Computed values

revPBE+D3 gives beta-Ga2O3 (C2/m) an elastic constant C33 of 312 GPa, an elastic constant C44 of 49.0 GPa and an elastic constant C66 of 89.8 GPa.